Calculated properties

When interstitial S in PrMg5 (P6/mmm) is calculated with r²SCAN (remark: 4f moments left out), the E_b of one added S atom is 2.51 eV, the effective volume of one added sulfur atom is 12.9 Å³ and the net cell magnetic moment change ΔM for one added S atom is 0.00 Bohr magnetons. We ran r²SCAN on a S interstitial defect in Pt₂Te (P6₃/mmc) (remark: sensitive to the k-mesh, with the framework broken) and found that its E_b of one added S atom is -0.82 eV. When a S interstitial defect in CaNiO₉P₂V (Pnma) is calculated with r²SCAN+U (remark: with one O atom pushed out of its site), the E_b of one added S atom is -3.00 eV and the effective volume of one added sulfur atom is 25.2 Å³. We ran r²SCAN on a S interstitial defect in Ca₂GdO₃ (P3̄m1) (remark: with one O atom pushed out of its site, with the framework broken) and found that its E_b of one added S atom is 1.14 eV. When a S interstitial defect in Ni₂P₃Ti₄ (Amm2) is calculated with r²SCAN, the E_b of one added S atom is -1.40 eV, the effective volume of one added sulfur atom is 18.5 Å³ and the net cell magnetic moment change ΔM for one added S atom is 0.00 Bohr magnetons. We ran r²SCAN on a S interstitial defect in N₆Sc₈Zr (R3̄) and found that its E_b of one added S atom is 3.92 eV, its effective volume of one added sulfur atom is 13.3 Å³ and its net cell magnetic moment change ΔM for one added S atom is 0.00 Bohr magnetons. We ran r²SCAN on a S interstitial defect in Al₇Ta₆ (R3̄m) and found that its E_b of one added S atom is -1.66 eV, its effective volume of one added sulfur atom is 20.8 Å³ and its net cell magnetic moment change ΔM for one added S atom is 0.00 Bohr magnetons. When a S interstitial defect in As₂TeY₃ (P3̄m1) is calculated with r²SCAN+rVV10, the E_b of one added S atom is -0.55 eV, the effective volume of one added sulfur atom is 28.0 Å³ and the net cell magnetic moment change ΔM for one added S atom is 0.00 Bohr magnetons. When a S interstitial defect in Hf₄N₅Ti (R3̄m) is calculated with r²SCAN (remark: with the framework broken), the E_b of one added S atom is -4.79 eV. We ran r²SCAN on a S interstitial defect in C₂NbV₂ (R3̄m) and found that its E_b of one added S atom is -1.38 eV, its effective volume of one added sulfur atom is 13.8 Å³ and its net cell magnetic moment change ΔM for one added S atom is 0.00 Bohr magnetons. We ran r²SCAN on a S interstitial defect in Al₃NO₃ (R3̄m) (remark: with the framework broken) and found that its E_b of one added S atom is -7.13 eV. We ran r²SCAN+rVV10 on interstitial S in In2AsP (P-4m2) and found that its E_b of one added S atom is -0.99 eV, its effective volume of one added sulfur atom is 22.1 Å³ and its net cell magnetic moment change ΔM for one added S atom is 0.00 Bohr magnetons. We ran r²SCAN+rVV10 on a S interstitial defect in SbSc₅Te₅ (C2/m) and found that its E_b of one added S atom is -0.07 eV, its effective volume of one added sulfur atom is 26.7 Å³ and its net cell magnetic moment change ΔM for one added S atom is 0.00 Bohr magnetons. When a S interstitial defect in Ni₃Si₂ (Cmcm) is calculated with r²SCAN (remark: with the framework broken), the E_b of one added S atom is -2.23 eV. We ran r²SCAN on a S interstitial defect in Al₃C₈V₁₂ (P6₃/mcm) and found that its E_b of one added S atom is -1.46 eV, its effective volume of one added sulfur atom is 13.5 Å³ and its net cell magnetic moment change ΔM for one added S atom is 0.00 Bohr magnetons. When a S interstitial defect in Ge₄Hf₅ (Pnma) is calculated with r²SCAN, the E_b of one added S atom is -0.85 eV, the effective volume of one added sulfur atom is 16.9 Å³ and the net cell magnetic moment change ΔM for one added S atom is 0.00 Bohr magnetons.